B_Ga-Fe_Ga in wurtzite GaN (space group #186) (charge +1, spin 3, about C1 symmetry, nucleus: Ga with 4 N at 1.94 to 1.96 Å, 3.18 Å from the atom with the most spin) was studied in DD-PBE0 on HSE06 geometries (remark: a state with opposed spins is lower; not HSE06's ground state), where its e²qQ/h for ⁶⁹Ga equals 5.74 MHz and its ∫(ρ↑ − ρ↓) dV over the atom's Voronoi cell equals 0.010 electrons.
Within HSE06, Al on Ga's site next to Li on Ga's site in β-Ga2O3 (space group C2/m) (charge -1, spin 1/2, on the Ga site with 4 O at a mean 1.84 Å and the Ga site with 6 O at a mean 2.00 Å, about C1 symmetry, nucleus: Ga with 4 O at 1.83 to 1.86 Å, 4.27 Å from the atom with the most spin) is found to have an e²qQ/h for ⁶⁹Ga of 15.5 MHz, an EFG asymmetry parameter η of 0.71 and a ∫(ρ↑ − ρ↓) dV over the atom's Voronoi cell of -0.001 electrons.